Simulation summary

tetragonal LaYAl₂O₆ (I-42m) | DFT-LDA | effective mass of electrons 0.63 m_e
rhombohedral GaAlO₃ (R3c), under biaxial strain of -1% in the (0001) plane | PW91 | effective mass of electrons 0.36 m_e
M'-yttrium orthotantalate, under biaxial strain of +3% in the (100) plane | DFT (PBE) | effective mass of electrons 1.92 m_e
rhombohedral MgAl₂SnO₆ (R32), P = 12 GPa | optB86b-vdW | effective mass of electrons 0.36 m_e
orthorhombic TaNbV₂O₁₀ (Amm2), under biaxial strain of +3% in the (001) plane | LDA+U | effective mass of electrons 1.20 m_e
Cs2TaNbO6 (Pmm2), -2.4% biaxial strain in the (001) plane | WC | effective mass of electrons 0.50 m_e
tetragonal Hg₂HfSe₄ (I-4) | DFT (PBEsol) (remark: doubtful) | effective mass of electrons 0.49 m_e
cubic aluminum monophosphide, under biaxial strain of -1.6% in the (001) plane | DFT (r2SCAN) | effective mass of electrons 0.32 m_e
rhombohedral Na₂BiSbO₆ (R3), under biaxial strain of -0.5% in the (0001) plane | DFT (PBE) | effective mass of electrons 0.43 m_e
CdScInO4 (R3m) | RPBE | effective mass of electrons 0.25 m_e
trigonal Sr₃Hf₂ZrO₉ (P-3m1) | DFT (PBE) | effective mass of electrons 0.48 m_e
zinc-blende GaN (F-43m), +3% biaxial strain in the (110) plane, other dimensions held | rev-vdW-DF2 | effective mass of electrons 0.10 m_e; vs experiment: unstrained GaN (zincblende, F-43m): electron mass 0.15 m_e (band edge)
rhombohedral MoAsF (R3m), uniaxial strain ∥ [1-100]: +2.25%, transverse dimensions constant | DFT-LDA (remark: doubtful) | effective mass of electrons 0.99 m_e
tetragonal BaPt₂Se₃ (P4₁2₁2), constrained to the BaPt₂S₃ lattice | DFT (PBE) | effective mass of electrons 0.97 m_e
rhombohedral Be₃MgS₂Te₂ (R3m) | DFT (r2SCAN) | effective mass of electrons 0.41 m_e
TaNbO5 (Cm) | AM05 | effective mass of electrons 0.59 m_e
trigonal zirconium oxide sulfide (P3m1) | rev-vdW-DF2 | effective mass of electrons 1.26 m_e
K2GeF6 (P-3m1), -0.75% uniaxial strain along [0001] | DFT-LDA | effective mass of electrons 0.66 m_e
trigonal lanthanum scandium oxide (P3m1) | DFT (PBEsol) | effective mass of electrons 1.01 m_e
LaYSc2O6 (P4/mmm) | DFT (PBE) | effective mass of electrons 0.66 m_e
trigonal RbAu₃Se₂ (P-3m1), (0001) plane strained biaxially by +3.6%, remaining dimensions unchanged | GLLB-SC | effective mass of electrons 0.40 m_e
tetragonal Ge₂ZrTiO₆ (P4mm) | DFT (PBE) | effective mass of electrons 0.45 m_e
Ni2GeO4 (Fd-3m), -0.75% biaxial strain in the (001) plane | DFT (r2SCAN) (remark: doubtful) | effective mass of electrons 0.93 m_e
rhombohedral PbFe₂SnO₆ (R3) | DFT (PBEsol) | effective mass of electrons 1.03 m_e
rhombohedral Sc₃GaO₆ (R3), P = 5 GPa | DFT-LDA | effective mass of electrons 0.83 m_e
Cs2SnGeCl6 (P4/mmm) | DFT (PBEsol) (remark: doubtful: the gap is so narrow that the bands may be inverted) | effective mass of electrons 0.11 m_e
ZnAl2O4 spinel (Fd-3m), -2.4% biaxial strain in the (001) plane | rSCAN | effective mass of electrons 0.38 m_e
trigonal WMoSe₂Te₂ (P3m1), P = 1.5 GPa | GLLB-SC | effective mass of electrons 0.43 m_e
rhombohedral AlB₃N₂P₂ (R3m), P = 3 GPa | DFT (PBE) | effective mass of electrons 0.41 m_e
monoclinic Ta₃VO₁₀ (Pm) | DFT (r2SCAN) (remark: doubtful) | effective mass of electrons 3.20 m_e
monoclinic Sn₂ZnO₃ (C2/m) | DFT (PBEsol) | effective mass of electrons 0.43 m_e
monoclinic GeCSi₂O₈ (C2) | MS2 | effective mass of electrons 0.59 m_e